Task: estimate the HSE06@PBE result for GeSi2N4 [P21/m] (-0.8% biaxial strain in the (001) plane).
Answer: calculated energy band gap 5.1 eV

Task: estimate the GGA-PBE result for a 2D sheet of ClScTe (uniaxial strain of +2.4% in the sheet plane, transverse to the shortest primitive vector).
Answer: calculated energy band gap 2.1 eV

Task: estimate the GGA-PBEsol result for Sc2GaAlN4 [P3m1] (-3% biaxial strain in the (0001) plane, other dimensions held).
Answer: calculated energy band gap 3.0 eV

Task: estimate the AM05 result for FePd [Pm-3m] (remark: not the ground state).
Answer: calculated energy band gap 0.0 eV